Calculated properties

| formula | symmetry | system | functional | N↑ − N↓ in the atom's Voronoi cell [electrons] |
|---|---|---|---|---|
| diamond cubic Si | Fd-3m | S on Si's site, charge +1, spin 1/2, about Td symmetry, nucleus: Si with 4 Si at 2.35 to 2.36 Å, 4.5 Å from the atom with the most spin, mean of 6 alike | PBEsol on HSE06 geometries | 0.001 |